DFT results

Crystal  Case  Functional  Remark  on-site force constant of B along the softest direction [eV/Å²]  B self-force constant in the principal direction of intermediate stiffness [eV/Å²]  B self-force constant along the stiffest principal axis [eV/Å²]
InP (indium monophosphide)  B dopant on a P site (B<sub>P</sub>), charge q = 0, 2S = 2  r2SCAN meta-GGA  rough, as its electronic state depends on the k-points; sensitive to a small gap between the defect's levels  5.7  5.7  11.0